Within DFT-r2SCAN, C15 TiFe2 (space group Fd-3m) is found to have a magnetic moment of 1.13 μB per atom.
Within DFT-r2SCAN, Y24FeSi7 (space group Pm) is found to have a magnetic moment of 0.25 μB per atom.
Th2Ta2O9 (space group C222_1) was studied in DFT-r2SCAN, where its magnetic moment equals 0.00 μB per atom.
Within DFT-r2SCAN, IrPO4 (space group Cmcm) is found to have a magnetic moment of 0.00 μB per atom.